compound & symmetry & case & theory & remark & axial ⁹¹Zr hyperfine coupling b (A∥ = a + 2b) [MHz] \\
\hline
ordered Hf$_{0.5}$Zr$_{0.5}$O$_2$ & Pc & Zr-site Al complexed with Hf-site Y, polar orthorhombic phase, Hf and Zr in alternate (001) planes, charge -1, spin 1/2, about C1 symmetry, nucleus: Zr with 7 O at 2.02 to 2.40 Å, 2.4 Å from the atom with the most spin & DD-PBE0 on HSE06 geometries & this charge is never the stable one; the isotropic part lacks core polarization & -0.23 \\
monoclinic ZrO2 & P21/c & C on O's site next to Si on Zr's site, charge +3, spin 1/2, on the O site with 3 Zr at a mean 2.09 Å, about C1 symmetry, nucleus: Zr with 7 O at 2.03 to 2.35 Å, 3.37 Å from the atom with the most spin & HSE & the isotropic part lacks core polarization & -1.05 \\